First-principles data

According to DFT (r2SCAN), BaMg4Si2 [P42/mnm] has a formation energy of -0.2 eV per atom.
At the a relaxation time of 10 fs in r²SCAN level, NiHfS2 [P63mc, no. 186] (temperature: 600, doping: 21) shows a peak power factor with electrons at 600 K for 10 fs of 68.9 μW/(cm K²) and a peak power factor with holes at 600 K for 10 fs of 12.2 μW/(cm K²).
According to DFT (r2SCAN), CaCd2P2 [P-3m1, no. 164] has a bulk modulus of 62 GPa.
At the DFT (r2SCAN) level, SrHfO3 [P4/mbm, no. 127] shows a formation energy of -3.6 eV per atom. Measurements on SrHfO3 (Pnma) find a formation enthalpy of -426.26 kcal/mol (298 K).
At the r²SCAN+rVV10 level, the (110) surface of rock-salt KCl [Fm-3m] shows a surface energy of 0.3 J/m². Experiment gives KCl (Fm-3m) a surface energy of 0.11 J/m² (298 K).
According to HSE06+D3, LuTeCl [Cmcm, no. 63] has a volume of 29 Å³ per atom.
At the r²SCAN+rVV10 with independent particles and HSE06's gap, where absorption reaches 1 per μm level, Ba2ZrS4 [I4/mmm, no. 139] (remark: by direct transitions alone, 0.31 eV above the indirect gap) shows a photon energy at which absorption reaches 1 per μm of 1.67 eV.
At the DFT (r2SCAN) level, GaTeF [Pnnm, no. 58] shows an electronic permittivity of 5.59.